{"formula": "a shorted capacitor of polar (Pca21) Hf0.5Zr0.5O2 (001) between Ti-ended TiN(111) electrodes", "case": "8 cation planes thick, ordered alloy, rock-salt TiN strained to fit the film, abrupt single-domain model, polarization counted from cubic fluorite", "xc": "r2SCAN+rVV10", "remark": "not checked against measurements", "lower principal strain of the electrode to fit the film (positive if tensile) [%]": 1.2, "higher principal strain of the electrode to fit the film (positive if tensile) [%]": 1.4}